First-principles data

As_Ga near the HfO2/GaAs(110) interface, depth 1.1 Å into GaAs from interface 2 (bottom GaAs(110)/HfO2 interface), bonded to 3 As and 1 O by TASK (remark: one site in one model; a metastable level in HSE06; includes a wider rearrangement of the stack; the defect moves or rebonds away from this site; not converged with the cell's size; the same calculation in HSE06 missed its lab check) -> -1/-2 CTL relative to the GaAs VBM 0.43 eV, -2/-3 CTL relative to the GaAs VBM 1.40 eV, -3/-4 CTL relative to the GaAs VBM 1.33 eV
H-decorated O vacancy near the Al2O3 interface on the Ga-terminated GaAs(001) surface, 0.1 Å into the amorphous Al2O3 from interface 1, the upper cation-terminated (001) face of GaAs against Al2O3 by HSE06 (remark: one site in one model; a metastable level; this method missed its lab check) -> 0/-1 CTL relative to the GaAs VBM 0.74 eV